First-principles data

Within rev-vdW-DF2, SiCH3 adsorbed on Si-terminated NiSi2(111) precovered with 5.2 CH3 per nm² (1.15 nm² cell) is found to have a d$_{min}$(Si–Ni), adsorbate Si to surface Ni of 2.32 Å, a shortest Si(adsorbate)–Si(surface) bond length of 2.37 Å, an intra-adsorbate C–H bond length of 1.10 Å and an intra-adsorbate C–Si bond length of 1.90 Å.